Simulation summary

L12 LiAl3 was studied in r²SCAN, where its density ρ equals 2.28 g/cc, its energy relative to competing phases equals 13 meV atom⁻¹, its cohesive energy (E_coh) equals 3.17 eV per atom and its electronic density of states at the Fermi level N(E_F) equals 0.30 per eV per atom.

Within r2SCAN+rVV10, Ge1 Hg1 Se4 Tl2 (I-42m) is found to have a density ρ of 7.66 g/cc, an energy relative to competing phases of -14 meV atom⁻¹ and a cohesive energy (E_coh) of 2.94 eV per atom. Measurements on it find a density of 7.716 g/cm³ (tetragonal, calculated from X-ray cell).

Cs2 F6 Ge1 (Fm-3m) was studied in r²SCAN, where its density ρ equals 4.15 g/cc, its energy relative to competing phases equals -65 meV atom⁻¹ and its cohesive energy (E_coh) equals 4.19 eV per atom. Experimentally, it has a density of 4.1 g/cm³ (I1_1).

Within r2SCAN+rVV10, F6 K2 Ti1 (P-3m1) is found to have a density ρ of 3.17 g/cc, an energy relative to competing phases of -65 meV atom⁻¹ and a cohesive energy (E_coh) of 4.92 eV per atom. Measurements on F6 K2 Ti1 (P-3m1) find a density of 3.012 g/cm³ (trigonal, 288 K).

Within r²SCAN, Er1 Pt1 Si1 (Pnma) is found to have a density ρ of 11.92 g/cc, an energy relative to competing phases of 8 meV atom⁻¹ and an electronic density of states at the Fermi level N(E_F) of 0.39 per eV per atom.

Ba2 Cl1 Sb1 (R-3m) was studied in r2SCAN+rVV10, where its density ρ equals 4.61 g/cc, its energy relative to competing phases equals 76 meV atom⁻¹ and its cohesive energy (E_coh) equals 4.07 eV per atom.

Within r2SCAN+rVV10, Ba2 N3 Ta1 (C2/c) is found to have a density ρ of 6.91 g/cc, an energy relative to competing phases of -259 meV atom⁻¹ and a cohesive energy (E_coh) of 5.90 eV per atom.

Within r²SCAN, beta-W-type Nb3In is found to have a density ρ of 8.75 g/cc, an energy relative to competing phases of 33 meV atom⁻¹, a cohesive energy (E_coh) of 5.48 eV per atom and an electronic density of states at the Fermi level N(E_F) of 1.62 per eV per atom.

Within r2SCAN+rVV10, Tl2CdSnTe4 (I-42m) is found to have a density ρ of 7.31 g/cc, an energy relative to competing phases of -17 meV atom⁻¹ and a cohesive energy (E_coh) of 2.82 eV per atom.

Within r²SCAN, LiGaGe-type LiZnSb is found to have a density ρ of 5.31 g/cc, an energy relative to competing phases of -45 meV atom⁻¹ and a cohesive energy (E_coh) of 2.32 eV per atom. Experimentally, it has a density of 5.222 g/cm³ (GaGeLi type).

Within r²SCAN, A15 Mo3Al (Pm-3n) is found to have a density ρ of 8.64 g/cc, an energy relative to competing phases of -128 meV atom⁻¹, a cohesive energy (E_coh) of 5.38 eV per atom and an electronic density of states at the Fermi level N(E_F) of 0.43 per eV per atom. Measurements on it find a density of 8.2 g/cm³.

Within r2SCAN+rVV10, F6 Na2 Ti1 (P321) is found to have a density ρ of 2.87 g/cc, an energy relative to competing phases of -46 meV atom⁻¹ and a cohesive energy (E_coh) of 4.88 eV per atom. In experiments on F6 Na2 Ti1 (hexagonal, P-3m1), the density is 2.78 g/cm³.

Within r²SCAN, ErNiH3 (Pm-3m) is found to have a density ρ of 9.10 g/cc, an energy relative to competing phases of 86 meV atom⁻¹ and an electronic density of states at the Fermi level N(E_F) of 0.14 per eV per atom.

Within r²SCAN, half-Heusler LiMgBi (F-43m) is found to have a density ρ of 5.13 g/cc, an energy relative to competing phases of -80 meV atom⁻¹ and a cohesive energy (E_coh) of 2.40 eV per atom.

Within r²SCAN, CaBeSi (P-6m2) is found to have a density ρ of 2.24 g/cc, an energy relative to competing phases of 51 meV atom⁻¹, a cohesive energy (E_coh) of 3.89 eV per atom and an electronic density of states at the Fermi level N(E_F) of 0.35 per eV per atom.

Within r²SCAN, F6 Rb2 Sn1 (P-3m1) is found to have a density ρ of 4.43 g/cc, an energy relative to competing phases of -71 meV atom⁻¹ and a cohesive energy (E_coh) of 4.11 eV per atom.

inverse perovskite La3InN was studied in r²SCAN, where its density ρ equals 6.67 g/cc, its energy relative to competing phases equals -79 meV atom⁻¹, its cohesive energy (E_coh) equals 4.83 eV per atom and its electronic density of states at the Fermi level N(E_F) equals 0.44 per eV per atom. As measured, it has a density of 6.821 g/cm³ (cubic, calculated from X-ray lattice parameter).

cubic MgZrF6 was studied in r²SCAN, where its density ρ equals 3.00 g/cc, its energy relative to competing phases equals -3 meV atom⁻¹ and its cohesive energy (E_coh) equals 5.55 eV per atom.

Within r2SCAN+D4, alpha-TiNBr (Pmmn) is found to have a density ρ of 4.25 g/cc and an energy relative to competing phases of -63 meV atom⁻¹.

Al was studied in r²SCAN, where its density ρ equals 2.82 g/cc, its energy relative to competing phases equals 1 meV atom⁻¹, its cohesive energy (E_coh) equals 3.59 eV per atom and its electronic density of states at the Fermi level N(E_F) equals 0.37 per eV per atom. Experiment gives it a density of 2.699 g/cm³ (nominal density) and a cohesive energy of 3.39 eV per atom (sublimation energy).

Heusler Ni2HfAl (Fm-3m) was studied in GGA-PBEsol, where its density ρ equals 9.82 g/cc and its electronic density of states at the Fermi level N(E_F) equals 0.70 per eV per atom.

Cr3 Ga1 N1 (P-4m2) was studied in r²SCAN, where its density ρ equals 6.35 g/cc, its energy relative to competing phases equals 41 meV atom⁻¹, its cohesive energy (E_coh) equals 3.97 eV per atom and its electronic density of states at the Fermi level N(E_F) equals 0.48 per eV per atom.

Cs2AgAlF6 (Fm-3m) was studied in r²SCAN, where its density ρ equals 5.20 g/cc, its energy relative to competing phases equals -22 meV atom⁻¹ and its cohesive energy (E_coh) equals 4.37 eV per atom.

Within r²SCAN, F6 K2 Sn1 (P-3m1) is found to have a density ρ of 3.76 g/cc, an energy relative to competing phases of -68 meV atom⁻¹ and a cohesive energy (E_coh) of 4.13 eV per atom.